Simulation summary

Zn3CdSe4 (Amm2) | WC | volume: 25.0 Å^3/atom